Computed values

| Compound | System | Method | Shortest Cl-W bond length between adsorbate and surface [Å] |
|---|---|---|---|
| Cl$_{2}$ on an otherwise clean W(110) surface | coverage 0.88 per nm², reacted: split into 2 × Cl (on W), 1 Cl-Cl bond opened | vdW-DF2 | 2.57 |